Computed values

formula & space group & system & method & remark & ideal strength (true stress, limited by phonon instability) [GPa] & nominal tensile strain at the onset of instability [%] \\
\hline
LiF & Fm-3m & in tension along [100], other stresses relaxed & DFT-r2SCAN & not checked against measurements; approximate; only a few wavevectors were tested & 6.13 & 8.5 \\
zirconium carbide & Fm-3m, cubic & [110] tensile deformation with full transverse and shear relaxation & DFT-r2SCAN & not checked against measurements; approximate; only a few wavevectors were tested & 41.9 & 14.6 \\